Formula & Case & Functional & Remark & d(B–H) at the transition state for the bond being cleaved [angstrom] & ν$_{imag}$ of the transition state (magnitude, slab frozen) [cm-1] & net Bader charge on the adsorbate in the activated complex [e] & E$_{ZPE}$(TS) − E$_{ZPE}$(IS) [eV] \\
\hline
dissociation of adsorbed BH$_3$ into adsorbed BH$_2$ and H on Cl-precovered Ir(111) (7.8 Cl atoms per nm²) & slab area 1.03 × 10⁻¹⁴ cm² per cell & rev-vdW-DF2 & the search may have missed a lower arrangement of the layer; the saddle is mainly another motion than the bond's breaking; further bonds break past the saddle & 1.36 & 288 & 0.14 & -0.03 \\